Simulation summary

compound & symmetry & method & formation energy from the elements [eV/atom] \\
\hline
LuPt$_2$Si$_2$ & #129 & DFT-r2SCAN & -1.08 \\
AgFeS$_2$ & #115 & r2SCAN+rVV10 & -0.39 \\